Simulation summary

| Formula | Symmetry | Case | Theory | Remark | Substitution energy [eV] |
|---|---|---|---|---|---|
| C1b RhMnSb | - | Si on the Sb site, sublattice concentration 1/8 | r2SCAN meta-GGA | - | 0.46 |
| Pb7S5Se2 | No. 12 | Sn on the Pb site (site 1 of 4), sublattice concentration 1/21 | HSE06 hybrid DFT | doubtful: it includes the strain energy of another functional's geometry | 0.48 |
| NiAg11Sn4 | Pmm2 | In substituting for Sn (site 1 of 4), 1 in 8 | DFT (PBEsol) | - | -0.11 |
| Sc4C2Bi | R-3m | Ge substituting for Bi, 1 in 4 | r²SCAN+SOC | doubtful: it includes the strain energy of another functional's geometry | -0.10 |
| AlInSe2 | No. 140 | Cl on the Se site, sublattice concentration 1/16 | DFT (PBEsol) | - | -0.36 |
| GaNi2La2 | No. 127 | Au on the Ni site, sublattice concentration 1/12 | N12 | doubtful: it includes the strain energy of another functional's geometry | -0.21 |
| Al4ScY | No. 216 | Zr on the Sc site, sublattice concentration 1/8 | HSE06 hybrid DFT | doubtful | -0.22 |
| Ruddlesden–Popper Ti2Sr3O7 | No. 139 | S on the O site (site 1 of 3), sublattice concentration 1/28 | MACE-MPA-0 (machine-learned potential) | - | 3.81 |
| Cu4GaP10 | R3m | Ag substituting for Cu (6-fold site), 1 in 8 | r²SCAN+rVV10 | doubtful: it includes the strain energy of another functional's geometry | 0.19 |
| Mn2CoGe | F-43m | Nb substituting for Ge, 1 in 8 | DFT (PBEsol) | doubtful | 0.99 |
| Ga3AlPAs3 | Pmm2 | Si substituting for Al, 1 in 4 | DFT (PBEsol) | - | 1.71 |
| strontium diiodide (SrI2) | No. 61 | Te on the I site (3-fold site), sublattice concentration 1/16 | HSE06 hybrid DFT | - | 2.04 |
| Al3Pt2 | No. 164 | Si on the Pt site, sublattice concentration 1/18 | r²SCAN+rVV10 | doubtful | 3.51 |
| fergusonite YNbO4 | C2/c | Sr substituting for Nb, 1 in 4 | r²SCAN+rVV10 | - | 8.15 |
| Pt4TiSe10 | No. 164 | Bi on the Pt site (site 1 of 2), sublattice concentration 1/12 | r²SCAN+D3(BJ)-ATM | doubtful: it includes the strain energy of another functional's geometry | 1.32 |
| bismuth oxytelluride (Bi2O2Te) | No. 139 | Y on the Bi site, sublattice concentration 1/10 | DFT (PBEsol) | - | -5.13 |
| ReTl2Cl6 | No. 225 | Pb on the Tl site, sublattice concentration 1/8 | HSE06 hybrid DFT | not the ground state; doubtful: it includes the strain energy of another functional's geometry | 1.62 |
| Al3Zr5N | No. 193 | Ga on the Al site, sublattice concentration 1/12 | PET-OMat-S (machine-learned potential) | - | -0.39 |
| zinc molybdenum oxide (ZnMoO4) | No. 13 | Ag on the Zn site, sublattice concentration 1/4 | AM05 | doubtful: it includes the strain energy of another functional's geometry | 3.36 |
| Rh2SrAs2 | No. 14 | La on the Sr site, sublattice concentration 1/8 | MACE-MPA-0 (machine-learned potential) | - | -0.50 |
| Hg2GeSe4 | No. 82 | Ga on the Hg site (site 2 of 2), sublattice concentration 1/10 | r²SCAN+SOC | doubtful: it includes the strain energy of another functional's geometry | -0.10 |
| Pd2CaPAs | No. 107 | Si on the As site, sublattice concentration 1/9 | r²SCAN+SOC | doubtful: it includes the strain energy of another functional's geometry | -0.29 |
| rhombohedral B13C2 | - | Br on the B site (next to 2 C), sublattice concentration 1/26 | r2SCAN meta-GGA | - | 5.76 |
| Ga5In3Se6S2 | No. 6 | Si on the Ga site (site 4 of 5), sublattice concentration 1/10 | r²SCAN+D3(BJ) | doubtful | 1.90 |
| Ta4W5 | I4/mmm | V substituting for W (next to 8 W), 1 in 15 | PET-OMAD-S (machine-learned potential) | - | 0.09 |
| dizirconium silicide (Zr2Si) | No. 140 | Bi on the Si site, sublattice concentration 1/8 | PET-OMat-S (machine-learned potential) | - | 1.99 |
| Al3BP3As | No. 25 | Se on the As site, sublattice concentration 1/4 | r2SCAN meta-GGA | - | 0.23 |
| bismuth tetroxide (BiO2) | No. 52 | Ge on the Bi site (site 1 of 2), sublattice concentration 1/16 | r2SCAN meta-GGA | - | 0.81 |
| K4BeAs2 | R-3m | Se substituting for As, 1 in 8 | optPBE-vdW | doubtful: it includes the strain energy of another functional's geometry | -0.63 |
| NbMo7 | P4/mmm | Ti substituting for Mo (site 1 of 4), 1 in 28 | HSE06 hybrid DFT | - | -0.58 |
| Hg3ZnTe4 | R3m | In substituting for Zn, 1 in 4 | SevenNet-0 (machine-learned potential) | - | 0.07 |
| Al4Ni3Co2Ti | No. 99 | Zn on the Al site (site 3 of 4), sublattice concentration 1/16 | PET-OMat-S (machine-learned potential) | - | 0.77 |